DFT results

DFT-r2SCAN gives ZrReSi [P4/nmm, no. 129] a density of 10.01 g/cm³, an energy above competing phases of 246 meV/atom, a cohesive energy of 6.55 eV/atom and a states at Fermi level of 0.81 per eV per atom.
DFT-r2SCAN predicts that Cs3NaGe9 [P4] has a density of 3.44 g/cm³, an energy above competing phases of 80 meV/atom and a cohesive energy of 3.04 eV/atom.
r2SCAN+rVV10 predicts that RuC$_3$O$_3$Br$_2$ [C2/m, no. 12] has a density of 3.37 g/cm³, an energy above competing phases of 48 meV/atom and a cohesive energy of 5.36 eV/atom.
DFT-PBEsol predicts that Cr$_5$B$_6$ [Cmmm, no. 65] has a density of 6.20 g/cm³, an energy above competing phases of 16 meV/atom and a states at Fermi level of 0.63 per eV per atom.